Calculated properties

According to PBEsol ΔSCF on r²SCAN+rVV10 geometries, a C atom (in C12H31AlN3; bonded to 3 H and C; 1.6 Å above the adsorbate-free surface's top heavy atom; one of 3 alike) of reacted Al(NEt2)3 (turned into C12H31AlN3 (with H from the slab, on O)) on α-cristobalite SiO2(101) with 4.9 single silanols per nm² (coverage 0.61 per nm²) (remark: its lab check passed, but had no case like this; other products may be lower) has a BE(C 1s) relative to E_vac of the surface prior to adsorption (single-line experimental calibration) of 290.02 eV.